Compound & Space group & System & Functional & Remark & Result \\
\hline
4H-silicon carbide & - & substitutional fluorine on the carbon site complexed with substitutional arsenic on the silicon site, 4H polytype, charge +1, spin 1/2, on the hexagonal site of Si and the quasi-cubic site of C, about C1 symmetry, nucleus: Si with 4 C at 1.88 to 1.90 Å, 3.11 Å from the atom with the most spin & PBEsol on HSE06 geometries & the isotropic part lacks core polarization & A$_{iso}$(²⁹Si) -27.5 MHz; silicon-29 dipolar hyperfine coupling constant (A∥ − A$_{iso}$)/2 -1.94 MHz \\
RhAl & Pm-3m & Na migration by the vacancy mechanism, on Al's site, paired with a vacancy of Al, rich limits set by the pure elements or spontaneous vacancies, ignoring other compounds & optB86b-vdW on r2SCAN geometries & the same calculation in r2SCAN missed its lab check; an upper bound; diffusion in real samples may be far faster & E$_{a}$ for diffusion, equilibrium c$_{v}$, Rh-rich 2.12 eV; E$_{a}$ for diffusion, equilibrium c$_{v}$, Al-rich 3.85 eV \\
C & Fd-3m & interstitial Si, neutral, 2 unpaired electrons & HSE06 (partly with r2SCAN force constants) + T-matrix & not checked against measurements; leaves out scattering by the defect's spin or reorientation; from a small supercell, whose images affect the defect strongly & lowest phonon scattering resonance frequency (sharp or broad) from phase-shift analysis 8.2 THz \\
bare anatase TiO2(101) & - & intact adsorbed octafluorocyclobutane, coverage 0.86 per nm² & r2SCAN on r2SCAN+rVV10 geometries & - & adsorbate-induced vacuum level shift relative to the adsorbate-free surface -0.20 eV \\